Simulation summary

Crystal & Symmetry & System & Functional & Remark & Result \\
\hline
rhombohedral In2NP & R3m, #160 & - & DFT (LDA) & - & electronic density of states near the Fermi level (within about 0.2 eV) 0.127 states/eV per atom \\
tetragonal EuIn2Si2 & P4mm, #99 & - & WC & doubtful & electronic density of states near the Fermi level (within about 0.2 eV) 0.390 states/eV per atom; electron spin polarization in an energy window around EF 45.39 % \\
orthorhombic MoAg & Cmmm, #65 & - & DFT-PBE & - & electronic density of states near the Fermi level (within about 0.2 eV) 0.694 states/eV per atom; average vF 5.648 10⁵ m/s \\
Heusler CuRh2Sn & - & - & DFT-PBE & - & electronic density of states near the Fermi level (within about 0.2 eV) 0.401 states/eV per atom; average vF 5.081 10⁵ m/s; direction-averaged Drude plasma frequency 4.847 eV; (ρλ)_avg over directions 13.77 10⁻¹⁶ Ω m² \\
tetragonal YTi2Ga2Sb & P4mm, #99 & external pressure of 2 GPa & AM05 & - & electronic density of states near the Fermi level (within about 0.2 eV) 0.655 states/eV per atom \\
trigonal SrAl2Si2 & P-3m1, #164 & +3% isotropic strain within the (0001) plane & PBE+D3(BJ) & - & electronic density of states near the Fermi level (within about 0.2 eV) 0.142 states/eV per atom \\
nickeline (nickel arsenide) & P63/mmc, #194 & -1% isotropic strain within the (10-10) plane & DFT-PBEsol & - & electronic density of states near the Fermi level (within about 0.2 eV) 0.569 states/eV per atom; average vF 5.381 10⁵ m/s; ΔE vs. the undeformed cell 1.475 meV/atom; mean in-plane stress (negative in compression) -1.777 GPa \\
monoclinic Ru2MoNi & P2/m, #10 & - & WC & - & electronic density of states near the Fermi level (within about 0.2 eV) 1.188 states/eV per atom; average vF 2.835 10⁵ m/s \\
V6SnSb & Pm-3 & - & WC & - & electronic density of states near the Fermi level (within about 0.2 eV) 0.970 states/eV per atom \\
monoclinic PdNi3Si4 & Pm, #6 & +1% axial strain along [100] at fixed cross-section & DFT-PBE & - & electronic density of states near the Fermi level (within about 0.2 eV) 0.317 states/eV per atom; ΔE vs. the undeformed cell 1.036 meV/atom; longitudinal stress in uniaxial tension (+) or compression (−) 2.720 GPa \\
NbPF & P-6m2 & - & rev-vdW-DF2 & - & electronic density of states near the Fermi level (within about 0.2 eV) 0.423 states/eV per atom \\
trigonal VMoCl6 & P-31m, #162 & at the lattice parameters of VMoBr6 & RPBE & - & electronic density of states near the Fermi level (within about 0.2 eV) 0.631 states/eV per atom; electron spin polarization in an energy window around EF 58.81 %; maximum local spin moment 2.006 μ_B \\
cubic MgAu & Pm-3m, #221 & at the lattice parameters of LiAu & DFT-PBE & - & electronic density of states near the Fermi level (within about 0.2 eV) 0.244 states/eV per atom \\
ThSb2 & P4/nmm & +1.5% biaxial strain in the (110) plane & DFT (LDA) & - & electronic density of states near the Fermi level (within about 0.2 eV) 0.397 states/eV per atom \\
monoclinic Ta3W2C5 & C2/m, #12 & - & rev-vdW-DF2 & - & electronic density of states near the Fermi level (within about 0.2 eV) 0.361 states/eV per atom \\
WTaCAl & R3m & - & PW91 & - & electronic density of states near the Fermi level (within about 0.2 eV) 0.753 states/eV per atom; average vF 3.744 10⁵ m/s \\